{"compound": "low-density a-InGaZnO4 model with ρ = 5.53 g·cm⁻³", "system": "Zn atom (neighbours O at 1.90, 1.96, 1.98 and 2.05 Å; nearest metal Zn at 3.07 Å; 2.46 Å from the defect) at interstitial H (charge +1; as a hydroxyl; nearest metals Zn at 2.5 Å, Zn at 2.5 Å, In at 2.8 Å, Zn at 3.4 Å and In at 3.5 Å)", "method": "r²SCAN", "remark": "not checked against measurements; a learned potential made the glass; without the cell's charged background, about 0.2 eV higher per unit of positive charge; with the core hole its sign may differ", "initial-state chemical shift of the Zn 1s binding energy from its mean in the defect-free film [eV]": 0.01, "defect-induced initial-state shift in the Zn 1s binding energy of the same atom [eV]": 0.58}